Computed values

According to LDA, PtAuAg2 (11-20) (No. 187) (7.0 Å thick) has a density of electronic states g(E) within roughly 0.2 eV on either side of the Fermi level of 0.400 states/eV per atom.
At the r²SCAN level, HfZrBi (100) (No. 62) (11.2 Å thick) shows a density of electronic states g(E) within roughly 0.2 eV on either side of the Fermi level of 0.825 states/eV per atom.
According to LDA, Li2CdSiSe4 (No. 121) has a volume of 22.7 Å3/atom.
At the HSE06 level, a neutral La vacancy (next to 3 Rh) in La8Rh3Co (R-3m) (24-atom cell, from the pure elements) (remark: doubtful: it includes the strain energy of another functional's geometry) shows a formation enthalpy of 2.28 eV.